DFT results

Q: What does SevenNet-l3i5 (machine-learned potential) give for Ni3Ag2Cu2 [I4mm, no. 107]?
A: The lowest q = 0 optical phonon frequency ν_opt (minus sign if imaginary) is 59.82 cm⁻¹.

Task: estimate the DFT (PBEsol) result for HgZn3Se4 [P-4m2].
Answer: lowest q = 0 optical phonon frequency ν_opt (minus sign if imaginary) 29.35 cm⁻¹

Task: estimate the SevenNet-0 (machine-learned potential) result for PtGe4S3Te2 [I4mm].
Answer: lowest q = 0 optical phonon frequency ν_opt (minus sign if imaginary) -178.5 cm⁻¹

Q: What does DFT (PBEsol) give for Ni2CuIn [Fm-3m]?
A: The lowest q = 0 optical phonon frequency ν_opt (minus sign if imaginary) is 165.9 cm⁻¹.

Task: estimate the SevenNet-0 (machine-learned potential) result for Y2CrNiGe4 [Amm2, no. 38] (remark: not the ground state).
Answer: lowest q = 0 optical phonon frequency ν_opt (minus sign if imaginary) -52.21 cm⁻¹

Task: estimate the PET-OMat-S (machine-learned potential) result for Ca2Au3P [R-3m, no. 166].
Answer: lowest q = 0 optical phonon frequency ν_opt (minus sign if imaginary) 12.67 cm⁻¹

Q: What does MACE-MPA-0 (machine-learned potential) give for LiIrSi2O6 [R3, no. 146]?
A: The lowest q = 0 optical phonon frequency ν_opt (minus sign if imaginary) is 206.6 cm⁻¹.

Task: estimate the PET-OMat-S (machine-learned potential) result for YAgAl [P63/mmc, no. 194].
Answer: lowest q = 0 optical phonon frequency ν_opt (minus sign if imaginary) 42.27 cm⁻¹

Task: estimate the CAM-B3LYP+SOC result for TlLuTe2 [P63/mmc, no. 194].
Answer: lowest q = 0 optical phonon frequency ν_opt (minus sign if imaginary) 23.54 cm⁻¹

Task: estimate the SevenNet-0 (machine-learned potential) result for Pd4NiAuSn2 [Pmmm, no. 47].
Answer: lowest q = 0 optical phonon frequency ν_opt (minus sign if imaginary) 45.65 cm⁻¹

Task: estimate the MACE-MPA-0 (machine-learned potential) result for SrMg5Pb2O [Cm].
Answer: lowest q = 0 optical phonon frequency ν_opt (minus sign if imaginary) 47.28 cm⁻¹

Q: What does rev-vdW-DF2 give for PdSBr [C2/m, no. 12]?
A: The lowest q = 0 optical phonon frequency ν_opt (minus sign if imaginary) is 46.89 cm⁻¹.

Task: estimate the PET-OMat-S (machine-learned potential) result for Fe7Ir [P4/mmm, no. 123].
Answer: lowest q = 0 optical phonon frequency ν_opt (minus sign if imaginary) 137.1 cm⁻¹

Task: estimate the SevenNet-0 (machine-learned potential) result for NiPtCo6 [P4/nmm, no. 129].
Answer: lowest q = 0 optical phonon frequency ν_opt (minus sign if imaginary) 54.78 cm⁻¹

Q: What does PET-OMAD-S (machine-learned potential) give for Sc4Sb2PS [P4/mmm, no. 123]?
A: The lowest q = 0 optical phonon frequency ν_opt (minus sign if imaginary) is 65.51 cm⁻¹.

Task: estimate the SevenNet-0 (machine-learned potential) result for PrAgO3 [R-3c, no. 167].
Answer: lowest q = 0 optical phonon frequency ν_opt (minus sign if imaginary) -94.09 cm⁻¹

Q: What does PET-MAD-S 1.6 (machine-learned potential) give for IrCuHgGa [I-4m2, no. 119] (remark: doubtful: it relaxed to a cell whose proportions differ from the given one's by over 8%)?
A: The lowest q = 0 optical phonon frequency ν_opt (minus sign if imaginary) is 96.51 cm⁻¹.

Q: What does DFT (PBEsol) give for Li2Ba2PBi [P-6m2]?
A: The lowest q = 0 optical phonon frequency ν_opt (minus sign if imaginary) is 61.55 cm⁻¹.

Task: estimate the PET-OMat-S (machine-learned potential) result for BaSrRhSi [R3m, no. 160].
Answer: lowest q = 0 optical phonon frequency ν_opt (minus sign if imaginary) 51.68 cm⁻¹

Q: What does DFT (PBEsol) give for GeTeF6 [R-3, no. 148]?
A: The lowest q = 0 optical phonon frequency ν_opt (minus sign if imaginary) is -249.0 cm⁻¹.

Q: What does HSE06 hybrid DFT give for HfMn2Zn3 [P4/mmm] (remark: not the ground state)?
A: The lowest q = 0 optical phonon frequency ν_opt (minus sign if imaginary) is 90.03 cm⁻¹.

Q: What does DFT (PBEsol) give for CoAg2Cu2 [I4/mmm, no. 139]?
A: The lowest q = 0 optical phonon frequency ν_opt (minus sign if imaginary) is 86.86 cm⁻¹.

Task: estimate the PET-MAD-S 1.6 (machine-learned potential) result for TaHfW4 [C2/m, no. 12].
Answer: lowest q = 0 optical phonon frequency ν_opt (minus sign if imaginary) 106.9 cm⁻¹

Task: estimate the MACE-MPA-0 (machine-learned potential) result for CsNaZn3O4 [Cm, no. 8].
Answer: lowest q = 0 optical phonon frequency ν_opt (minus sign if imaginary) 71.53 cm⁻¹